Computed values

At the r2SCAN meta-GGA level, CuZnAs [P6₃mc, #186] ((112̄0) plane strained biaxially by +1.6%) (remark: without LO-TO splitting) shows a highest-frequency Γ mode without LO–TO splitting of 226 cm⁻¹.